DFT results

With PET-OMAD-S (machine-learned potential), we obtain for CuNbAl2 (P4/mmm) an elastic tensor component C44 of 88.80 GPa, an isotropic Poisson ratio (VRH) of 0.241, a polycrystalline longitudinal elastic wave velocity vl of 6.368 km/s, a transverse acoustic velocity vT in polycrystalline form of 3.717 km/s and a Debye temperature from elastic wave velocities of 501.7 K.
With PET-OMat-S (machine-learned potential), we obtain for hexagonal YPd3Al2 (No. 191) an elastic tensor component C44 of 49.07 GPa, an isotropic Poisson ratio (VRH) of 0.302, a polycrystalline longitudinal elastic wave velocity vl of 5.099 km/s, a transverse acoustic velocity vT in polycrystalline form of 2.714 km/s and a Debye temperature from elastic wave velocities of 346.1 K.